First-principles data

Calculations on SrBi2HfS5O in P1, no. 1 with DFT (r2SCAN) yield a density of 5.599 g/cm³, a mean distance to the nearest neighbour of 2.405 Å, a lattice constant a of 6.573 Å, a lattice constant b of 7.054 Å, a lattice constant c of 7.295 Å and a mean distance from O to its nearest neighbour of 1.958 Å. With OFR2, we obtain for a neutral vacant vanadium site (Va_V) (15-fold site) in V5P3 in P63/mcm, no. 193 (32-atom cell, P-rich growth conditions) (remark: doubtful: it includes the strain energy of another functional's geometry) a formation energy of 0.28 eV. With DFT (r2SCAN), we obtain for a neutral vacant As site (VAs) in K2AuAsS4 in P21/m, no. 11 (32-site supercell, all Δμ = 0 relative to the elemental phases) a formation energy of 2.23 eV. Calculations on substitutional Sr on the Cs site (SrCs) (19-fold site) in Cs2NaGaF6 in R-3m, no. 166 (sublattice concentration 1/8) with DFT-PBEsol yield a calculated widest gap near the Fermi level of 3.753 eV and a calculated gap between filled and empty levels of 0.480 eV. Calculations on substitutional Sb on the Hg site (SbHg) in Ag2HgSiS4 in Pmn21, no. 31 (sublattice concentration 1/4) with DFT (LDA) (remark: doubtful: it includes the strain energy of another functional's geometry) yield a substitution energy of 1.23 eV. Calculations on the (100) facet of In3PAs2 in I-4m2, no. 119 (4.3 Å thick layer) with DFT (r2SCAN) yield a surface energy of 0.50 J/m². Calculations on a neutral vacant Ir site (VIr) in iridium trioxide in R-3c, no. 167 (cell size N_atoms = 32) with hybrid DFT (HSE06) yield a density of states within about 0.4 eV of the Fermi level of 0.304 states/eV per atom. Calculations on Ni2Mn3O8 in C2/m, no. 12 with DFT (r2SCAN) yield a largest spin moment on one atom of 2.603 μB. Calculations on the (11-20) facet of Mg2SeTe in R3m, no. 160 (6.6 Å thick layer) with DFT (r2SCAN) yield an electron affinity of 2.98 eV. With DFT (r2SCAN), we obtain for the (100) facet of Rb4OBr2 in I4/mmm, no. 139 (10.8 Å thick layer) an electron affinity of 1.20 eV. With DFT (r2SCAN), we obtain for GaSc2Al2N5 in C2/m, no. 12 a formation energy of -1.44 eV per atom. Calculations on a sheet of Cu2CrSe4 in P-42m, no. 111 (layer number N = 1) with r2SCAN+rVV10 yield an electron affinity of 4.87 eV. With DFT-PBEsol, we obtain for a neutral Rh vacancy (site 1 of 5) in MoFeRh14 in P4/mmm (32-atom cell, from the pure elements) a formation energy of 2.11 eV. Calculations on the (11-20) facet of SrZn2F6 in P-31m, no. 162 (8.0 Å thick layer) with HISS yield an electron affinity of 2.49 eV. Calculations on the (010) surface of Tl3SeF in P21/m (8.5 Å film) with DFT (r2SCAN) yield a mean distance to the nearest neighbour of 2.661 Å, a distance between the film's outermost nuclei of 7.589 Å and a shortest distance between two atoms of 2.428 Å. Calculations on Rb4Cd2PbSn in Amm2 with DFT-PBEsol yield a formation energy of -0.17 eV per atom. With AM05, we obtain for ZrNi6Si4 in P-6m2 (remark: doubtful: it includes the strain energy of another functional's geometry) a formation energy of -0.76 eV per atom. Calculations on the (110) facet of Mn2Ag2AlS6 in C2/m, no. 12 (9.7 Å thick layer) with HSEsol (remark: doubtful) yield a calculated band gap of 0.54 eV. With DFT (LDA), we obtain for ScTiCu4InGa in P4/mmm, no. 123 a density of states within about 0.4 eV of the Fermi level of 0.661 states/eV per atom. With DFT-PBEsol, we obtain for substitutional Sn on the Y site (SnY) in YInSe2 in R-3m, no. 166 (sublattice concentration 1/7) a substitution energy of 3.79 eV. With DFT-PBEsol, we obtain for the (010) surface of In5N2As2Sb in Cm (6.0 Å film) a surface energy of 0.57 J/m². Calculations on a neutral Ru-on-Ir antisite in Ru3Ir2Cu2Al3 in P-1 (30-atom cell, from the pure elements) with hybrid DFT (HSE06) (remark: doubtful: it includes the strain energy of another functional's geometry) yield a formation energy of 0.83 eV. With DFT-PBEsol, we obtain for substitutional In on the Co site (InCo) in Co2AlSi2 in P-3m1, no. 164 (sublattice concentration 1/12) a substitution energy of 4.10 eV. With r2SCAN+rVV10, we obtain for Zr2IrPtCu2Al2 in P-4m2, no. 115 a volume of 15.6 Å³ per atom.